Computed values

ordered GaSe₀.₇₅S₀.₂₅ in P3m1 by PBE+D3(BJ) → atomic volume 24 A^3/atom
zinc-blende Si₀.₅Sn₀.₅, +1% uniaxial strain along [111] by PET-OMat-S (machine-learned potential) → atomic volume 28 A^3/atom
YCu2InO4 in C2/m by DFT-LDA → atomic volume 14 A^3/atom
ordered AlP₀.₇₅Sb₀.₂₅ in R3m, -2% uniaxial strain along [0001] by PET-MAD-S 1.6+D3(BJ) (machine-learned potential) → atomic volume 22 A^3/atom